| Crystal | Case | Method | Remark | (+/0) defect level below the bottom of the conduction band [eV] | (+/0) defect level above the top of the valence band [eV] |
|---|---|---|---|---|---|
| N on O's site in amorphous InGaZnO4 of low density (5.53 g/cm³) | at an O site originally bonded to Zn at 1.96 Å, In at 2.05 Å, In at 2.07 Å | DD-PBE0 | a learned potential made the glass; not checked against measurements, and a related check on crystals missed; a single hole may be bound too weakly; one site in one model; includes a lasting rearrangement of the glass | 2.04 | 1.44 |